transition-state theory on optB88-vdW//r2SCAN+rVV10 (no better than guessing on published processes) gives the initial uptake of WF6 after the inhibitor acetic acid (100 Pa; a layer with a one-molecule gap in each cell wherever it stays) on pristine TiN(100) against an amorphous Al₂O₃ surface carrying 7.2 OH groups per nm² (p_precursor = 10 Pa) (remark: r2SCAN+rVV10 missed its lab check on sticking probabilities; first steps on ideal surfaces, not a film's selectivity; one patch of a glass that a learned potential made; the limits are for a further step that takes 1 s or no time; the slab has a lower form; this approach missed its lab check on selectivity; uptake on TiN(100) is rough) a lower limit of lg(r_TiN(100)/r_Al₂O₃) at 250 °C of 6.7 and an upper end of the estimated range of log10 of the TiN(100)-to-Al₂O₃ uptake rate ratio at 250 °C of 15.7.